Computed values

| Compound | Symmetry | Case | Functional | Remark | Result | experiment |
|---|---|---|---|---|---|---|
| isolated slab with 5 metal-atom layers built from bulk antipolar Pbca ZrO<sub>2</sub> in the (211) orientation | - | clean surfaces, biaxial strain ε = +1.5%, indices of the 10.1 × 5.3 × 5.1 Å bulk cell | one-shot HSE06 on r²SCAN+rVV10 orbitals and geometries | not checked against measurements; it may have no barrier to the lower form; only metastable | γ<sub>surf</sub> (mean of both faces, relative to the equally strained crystal) 1.21 J/m2; E<sub>rel</sub> (ref. bulk m-phase, P21/c, at zero strain) 429.8 meV per cation | - |
| isolated slab with 8 metal-atom layers built from bulk antipolar Pbca Hf<sub>0.5</sub>Zr<sub>0.5</sub>O<sub>2</sub> in the (210) orientation | - | hkl relative to a 10.0 Å × 5.2 Å × 5.1 Å cell, alternating Hf and Zr cation planes, each surface covered with 3 H<sub>2</sub>O per 73 Å² cell | LDA on r²SCAN+rVV10 geometries | the same calculation in r2SCAN+rVV10 missed its lab check | γ<sub>surf</sub> (mean of both faces, relative to the crystal and free H2O at 0 K) 0.45 J/m2; mean H<sub>2</sub>O uptake energy per molecule, relative to the adsorbate-free film (negative if downhill) -2.030 eV | - |
| Co | P63/mmc | (30-31) surface, unreconstructed, terrace ending in a close pair of planes, vicinal to (10-10), lowest-energy edge termination in PBEsol, whose least coordinated atom is Co with 8 neighbours | PBEsol | not checked against measurements | γ<sub>surf</sub> 2.82 J/m2 | Co (phase not stated): mean surface energy 2.282 J/m² (high temperature, printed temperature unit doubtful) |
| free-standing HfO<sub>2</sub> slab (parent phase: non-polar orthorhombic Pbcn, orientation: (111), cation layers: 5) | - | Miller indices referred to a 4.9 × 5.7 × 5.2 Å cell, 1 HF adsorbed per 48 Å² surface cell on each side | r²SCAN on r²SCAN+rVV10 geometries | not checked against measurements; it may have no barrier to the lower form; only metastable | γ<sub>surf</sub> (mean of both faces, relative to the crystal and free HF at 0 K) 0.62 J/m2; total energy referenced to the bulk monoclinic (P21/c) crystal and isolated HF molecules at T = 0 K 278.2 meV per cation | - |